Calculated properties

With r2SCAN+U, we obtain for Ba4MnTiO8 [Cmmm] a largest local moment of 2.64 μ_B, a magnetisation μ0M of 0.00 T and a min(E_non-FM) − EFM of -6 meV per magnetic atom.